First-principles data

Formula  System  Method  Remark  ¹¹⁵In quadrupolar coupling constant C_Q [MHz]  Electric-field-gradient (EFG) asymmetry η
amorphous InGaZnO4  In atom (bonded to 4 O; to 5 O without the defect; 3.93 Å from the defect) at interstitial H (charge -1; as a hydroxyl; nearest metals Ga at 2.3 Å, Ga at 2.4 Å, Zn at 2.4 Å, In at 2.6 Å and Zn at 2.7 Å)  DFT-r2SCAN  such values missed their lab check, which had only other elements; a learned potential made the glass; it may ionize in a larger cell; metals trap two of the electrons, and in HSE06 such forms are almost never as stable as charge +1; includes a lasting rearrangement of the glass; the sign means little, as η is near 1  -44  0.92